tetragonal MgCdGe2P4 (space group I-4) by HSE06 -> calculated width of the largest electronic gap close to EF 2.175 eV, calculated energy gap between occupied and unoccupied states 2.175 eV
Sn3Ge4C (space group P3m1), (11-20) surface, 6.1 Å film by WC (remark: doubtful) -> DOS near EF (about ±0.2 eV) 0.247 states/eV per atom